Computed values

Formula; Symmetry; Theory; Remark; Mixing enthalpy with respect to Cmce ScSeO and Cmce LaSeO [meV/atom]
ScLaSe2O2; #41; r2SCAN+D3(BJ)-ATM; doubtful: the cell and its end members may not have kept one structure; 56.34